LaGaGe (P-3m1) by r2SCAN → energy of formation -0.85 eV/atom